Simulation summary

bulk ZnTe (F-43m) in which Ga substitutes for 6.25% of the Zn (N_Ga = 1.1×10²¹ cm⁻³), periodically arranged neutral impurities, cell dimensions from r2SCAN+rVV10 for the undoped crystal, no spin-orbit interaction | DFT (r2SCAN) (remark: not checked against measurements; its carriers are neither clearly free nor bound) | mean energy of the minority-spin Ga s level in the conduction band (above the valence band edge): 1.96 eV | bottom of the minority-spin Ga s level in the conduction band (above the valence band edge): 1.67 eV | top of the minority-spin Ga s level in the conduction band (above the valence band edge): 2.06 eV | filling of the minority-spin Ga s level in the conduction band: 3 % | share on Ga of the minority-spin Ga s level in the conduction band: 30 %